First-principles data

SnGe3SeTe3 (Pm) (-1.5% biaxial strain in the (001) plane, other dimensions held) was studied in DFT (LDA), where its strain-induced change in total energy equals 2.998 meV/atom and its avg. in-plane stress (+ = tension) equals -1.228 GPa.

Within DD-RSH-CAM, Ba4CdTe5 (No. 139) is found to have a computed band gap of 1.65 eV.

Ag2ZnBr4 (No. 82) was studied in optB88-vdW, where its computed band gap equals 1.77 eV.

Within DFT-PBEsol, Sc2AlN3 (No. 59) is found to have an a of 3.054 Å, a b-axis length of 4.406 Å, a unit-cell edge length c of 9.166 Å, a density of 4.279 g/cm^3 and an average nearest-neighbor distance of 2.127 Å.

Si6MoWCo4 (No. 139) was studied in hybrid DFT (HSE06), where its heat of formation equals -0.02 eV atom⁻¹.

Mn3ZnS2Te2 (Pm) was studied in revPBE0, where its magnetic moment equals 0.00 μ_B/atom.

Within DFT (r2SCAN), BaCu3In (I4mm) (on the lattice of BaAg3In) is found to have an electronic density of states near the Fermi level (within about 0.2 eV) of 0.429 states/eV per atom.

Within DFT-PBEsol, Ni6Ge2Si (No. 189) ((0001) biaxial strain, ε = +1%) is found to have a strain perpendicular to the (0001) plane of -2.245 %.

Mg3CdO4 (Cmmm) was studied in AM05, where its electron band mass equals 0.26 mₑ.

Within vdW-DF3-opt2, ZrCu5P (No. 123) is found to have a cell volume per atom of 14.2 Å³ per atom.

MgZnTe2 (P-4m2) (+0.5% biaxial strain in the (100) plane) was studied in LDA (VWN), where its computed E_g^dir equals 1.316 eV.

Within DFT (r2SCAN), Sr2TaNO3 (Cmcm) (-3.6% biaxial strain in the (010) plane) is found to have an avg. in-plane stress (+ = tension) of -11.10 GPa.

CdAt2 (No. 137) was studied in r2SCAN+D4+SOC, where its cell volume per atom equals 45.1 Å³ per atom.

Within rVV10, Sn3MgO4 (No. 38) is found to have a computed E_g^dir of 2.013 eV.

Within DFT (r2SCAN), ScLaPt2Al2 (No. 164) (at a pressure of 12 GPa) is found to have a volume strain ε_V of -9.689 %.

Within DFT (r2SCAN), In2SnS (No. 122) (uniaxial [110] strain of +0.75%) is found to have an a of 6.257 Å, a unit-cell edge length c of 12.73 Å, a density of 5.068 g/cm^3, an average nearest-neighbor distance of 2.695 Å, a shortest bond length from S to its first coordination sphere of 2.666 Å and a longest S–neighbour distance in the first coordination sphere of 2.670 Å.

Ba2SrCa7Mg2 (No. 107) was studied in PET-OMat-S (machine-learned potential) (remark: without LO-TO splitting), where its top zone-centre optical mode equals 184 cm-1.

CaMgTi4O8 (Amm2) was studied in MACE-MPA-0 (machine-learned potential), where its cell volume per atom equals 10.6 Å³ per atom.

Sr2Al3Ge (R-3m) was studied in HSE12s, where its electronic density of states near the Fermi level (within about 0.2 eV) equals 0.344 states/eV per atom.

Within DFT-PBEsol, Ti6Si2C (P4/mmm) is found to have a cell volume per atom of 14.3 Å³ per atom.

Within DFT-PBEsol, MgIn2GeN4 (No. 82) is found to have a K_0 of 145 GPa.

Hf3NbNi2 (No. 42) was studied in DFT (r2SCAN), where its electronic density of states near the Fermi level (within about 0.2 eV) equals 0.882 states/eV per atom.

Cu3Al2 (No. 139) was studied in r2SCAN-L, where its electronic density of states near the Fermi level (within about 0.2 eV) equals 0.229 states/eV per atom.

half-Heusler LiMgSb was studied in DFT (LDA), where its cell volume per atom equals 23.1 Å³ per atom.

K2SrSiO4 (No. 121) was studied in AM05, where its computed E_g^dir equals 3.580 eV.

Ca3SnSe4 (Pm-3m) was studied in DFT (r2SCAN), where its heat of formation equals -1.83 eV atom⁻¹.

MnPtBr6 (No. 148) was studied in PBEsol+DMFT, where its largest lasting magnetic moment of any d shell in the paramagnetic regime equals 4.803 Bohr magnetons and its maximum equal-time d-shell moment equals 4.824 Bohr magnetons.

Within RPA@r2SCAN, Si2STeSe2 (No. 8) is found to have a heat of formation of -0.47 eV atom⁻¹.

HfIrAuSn (I-4m2) was studied in vdW-DF-cx, where its electronic density of states near the Fermi level (within about 0.2 eV) equals 0.405 states/eV per atom and its average v_F equals 3.115 10⁵ m/s.

Within PET-MAD-S 1.6 (machine-learned potential), MgCdCu (No. 129) is found to have an elastic stiffness constant C44 of 33.53 GPa, a ν_VRH of 0.334, a longitudinal acoustic velocity (polycrystalline average) of 3.823 km s⁻¹, a S-wave velocity of the polycrystalline material of 1.908 km s⁻¹ and a Debye temperature from elastic constants of 246.5 K.

TiPt2Se5Te (No. 8) was studied in r2SCAN+D3(BJ) (remark: without LO-TO splitting), where its top zone-centre optical mode equals 306 cm-1.

Lu3AlO (No. 221) was studied in MACE-MPA-0 (machine-learned potential), where its cell volume per atom equals 20.3 Å³ per atom.